Calculated properties

compound, case, theory, remark, interatomic distance from F averaged over its first nearest neighbors (1NN) [Å], distance of F from the ideal lattice position [Å], average bond length of the replaced host atom before doping [Å]
cubic SrTiO₃ (Pm-3m) doped with F on 1.23% of the O sites (6.2×10²⁰ cm⁻³), "periodic array of neutral dopants, at the undoped r2SCAN lattice, site symmetry 4/mmm", r²SCAN, not checked against measurements; forms that distort the whole host were lower, 2.082, 0.00, 1.953